Calculated properties

r2SCAN + spin-orbit coupling run on Cr2FeNi9 [P4/mmm] finished: MAE density = -0.53 MJ/m³, E_MAE = -0.055 meV per magnetic atom
r2SCAN with HSE06 band edges run on In2Ti2O7 [C2/m], Al on Ti's site, in the growth that favours it most finished: defect formation energy ΔHD,q (q = +2, EF = EV) = -0.23 eV, defect formation energy ΔHD,q (q = 0, EF = EV) = 1.93 eV
DD-RSH-CAM run on RuSbS [P21/c], bromine-on-sulfur substitution (Br_S) finished: (+/0) charge transition level above the VBM = 0.59 eV, (+/0) charge transition level below the CBM = 0.72 eV, (0/−) charge transition level above the VBM = 0.87 eV, (0/−) charge transition level below the CBM = 0.44 eV
r²SCAN run on Hf2ZrIrAu2Ga3 [Amm2] finished: EFG Vzz (Au) = -8.51 ×10²¹ V/m², EFG asymmetry parameter η at the Au site = 0.19, absolute value of eQV_zz/h at the gold nucleus = 113 MHz, maximum gold nuclear quadrupole resonance (NQR) frequency = 56.6 MHz
r²SCAN run on Sc6Al2N [Fm-3m] finished: frequency of the highest phonon mode = 479 cm⁻¹, first moment of the normalized phonon density of states = 226 cm⁻¹, Debye characteristic temperature from the first moment of the phonon spectrum = 433 K, largest phonon DOS gap = 111 cm⁻¹, vibrational zero-point energy = 42.0 meV atom⁻¹, cv at 298 K = 0.595 J/g·K
r2SCAN + spin-orbit coupling run on ScTa3Fe8 [R3m] finished: MAE density = -2.90 MJ/m³, E_MAE = -0.37 meV per magnetic atom
r2SCAN+rVV10 run on La6OsPt2Cl3 [C2/m], Mössbauer hyperfine parameters of 189Os finished: eQV_zz(Os) = -8.80 mm/s, EFG Vzz (Os) = -12.4 ×10²¹ V/m², EFG asymmetry parameter η at the Os site = 0.13
HSE run on Ca4GeP4 [P42/nmc], interstitial Ge (remark: further charges may be stable) finished: (+/0) charge transition level above the VBM = 0.78 eV, (+/0) charge transition level below the CBM = 0.03 eV
r²SCAN run on Ru5GaAl4 [P4/mmm] finished: hyperbolic bandwidth = 0.00 eV
r2SCAN + spin-orbit coupling run on MnRh4 [I4/m] finished: MAE density = -0.26 MJ/m³, E_MAE = -0.11 meV per magnetic atom
r2SCAN+rVV10 run on tetragonal Ba2ZnN2(110)/orthorhombic zinc orthostannate (001) [spinel (100)] interface finished: interface dipole (ID) = -0.63 eV
r2SCAN+rVV10 run on Cmcm BaZnOS(010) on P-4m2 Si3Ge(110) [diamond structure (100)] finished: shortest nearest-neighbour distance across the interface = 3.02 angstrom, interface dipole (ID) = 0.07 eV
r²SCAN run on HgZnO2 [R-3m] finished: EFG Vzz (Hg) = -76.0 ×10²¹ V/m², EFG asymmetry parameter η at the Hg site = 0.00, absolute value of eQV_zz/h at the mercury nucleus = 711 MHz, maximum mercury nuclear quadrupole resonance (NQR) frequency = 355 MHz
r2SCAN + spin-orbit coupling run on LaCoHf2N4 [Cmcm] finished: orbital moment of Hf for a-axis magnetisation = -0.008 Bohr magnetons, orbital magnetic moment of hafnium with spins along the b axis = -0.009 Bohr magnetons
r2SCAN+rVV10 run on tetragonal Nb4O5(201)/tetragonal magnesium fluoride (110) interface finished: interface dipole (ID) = -0.63 eV
r²SCAN run on cubic V3Si finished: Curie temperature = 18 K, spin-wave exchange stiffness D = 662 meV Å², exchange stiffness parameter = 3.9 pJ/m
r²SCAN run on ScPt2Ga [P63/mmc] finished: EFG Vzz (Pt) = -18.0 ×10²¹ V/m², EFG asymmetry parameter η at the Pt site = 0.00
r2SCAN+rVV10 run on GePO3F [P21/c] finished: root-mean-square displacement of germanium atoms along a at 298 K = 0.113 angstrom, rms displacement of Ge along the b axis at 298 K = 0.123 angstrom, rms displacement of Ge along c at 298 K = 0.111 angstrom, root-mean-square displacement of phosphorus atoms along a at 298 K = 0.092 angstrom, rms displacement of P along the b axis at 298 K = 0.103 angstrom, rms displacement of P along c at 298 K = 0.110 angstrom
r²SCAN run on Zr3NiIrPtAl3 [P-6] finished: EFG Vzz (Ir) = 49.1 ×10²¹ V/m², EFG asymmetry parameter η at the Ir site = 0.00, absolute value of eQV_zz/h at the iridium nucleus = 969 MHz, maximum iridium nuclear quadrupole resonance (NQR) frequency = 485 MHz
r2SCAN+rVV10 run on HgAs [R-3m] finished: EFG Vzz (Hg) = -2.71 ×10²¹ V/m², EFG asymmetry parameter η at the Hg site = 0.01, absolute value of eQV_zz/h at the mercury nucleus = 25.4 MHz, maximum mercury nuclear quadrupole resonance (NQR) frequency = 12.7 MHz
r2SCAN+rVV10 run on Y6IrTe2 [P-62m], Mössbauer hyperfine parameters of 193Ir finished: iridium quadrupole splitting Δ = 3.88 mm/s, EFG Vzz (Ir) = 25.1 ×10²¹ V/m², EFG asymmetry parameter η at the Ir site = 0.00
r2SCAN+rVV10 and r2SCAN run on Nb3TeI7 [P3m1] finished: hole polaron effective mass = 3.6 m₀
r²SCAN run on KVP2S7 [C2] finished: per-axis rms displacement of K atoms from equilibrium at 298 K = 0.266 angstrom, per-axis rms displacement of V atoms from equilibrium at 298 K = 0.121 angstrom, per-axis rms displacement of P atoms from equilibrium at 298 K = 0.117 angstrom, per-axis rms displacement of S atoms from equilibrium at 298 K = 0.145 angstrom
r²SCAN run on NiAs2O [C2/m] finished: magnetic moment per atom = 0.25 μB/atom